With r2SCAN+rVV10, we obtain for WMo3Se8 (P-6m2) a compliances at 0 K (S11 + S12) of 4.39 1/TPa, a compliances at 0 K (S13) of -1.03 1/TPa and a compliances at 0 K (S33) of 21.9 1/TPa.